| Formula | Symmetry | System | Theory | Remark | Result |
|---|---|---|---|---|---|
| Zr₃O₂S | No. 194 | - | revTPSS | doubtful: it includes the strain energy of another functional's geometry | formation energy -2.15 eV/atom |
| CaPd₂PSi | No. 107 | - | r2SCAN-L | - | theoretical band gap 0.00 eV |
| CaAu₂Ag₂ | No. 139 | - | r2SCAN | - | resistivity times mean free path, ρλ (along c) 8.074 10⁻¹⁶ Ω m² |
| Al₂In₂N₂PAs | No. 25 | - | LDA | - | density of states within about 0.4 eV of the Fermi level 0.158 states/eV per atom; highest zone-centre vibration of the computed cell 591.7 cm⁻¹ |
| Cd₄MgZnSe₅Te | No. 8 | -2% (001) biaxial strain | PBEsol | - | theoretical smallest direct gap 0.603 eV |
| ordered GeS₀.₂₅Se₀.₅Te₀.₂₅ | No. 12 | - | PBEsol | - | formation energy -0.19 eV/atom |
| AgHg₂InTe₄ | No. 121 | - | LAK | doubtful: the gap is so narrow that the bands may be crossed or inverted | theoretical band gap 0.12 eV |
| SrB₂PtO₆ | No. 148 | at 2 gigapascals | r2SCAN | - | theoretical smallest direct gap 2.922 eV |
| YZrGe | No. 129 | - | vdW-DF3-opt2 | - | density of states within about 0.2 eV of the Fermi level 0.879 states/eV per atom |
| CuInAl₂Ga₂O₈ | No. 44 | - | MACE-MPA-0 (machine-learned potential) | - | transverse speed of sound in a polycrystal 3.400 km/s; elastic Debye temperature 513.8 K |
| ordered Mg₀.₂₅Cd₀.₇₅S | No. 160 | -4.5% (101̄0) biaxial strain | HISS | - | volume 23.3 Å³/atom |
| Fe₇Pd | No. 229 | - | PET-OMat-S (machine-learned potential) | - | volume 12.3 Å³/atom |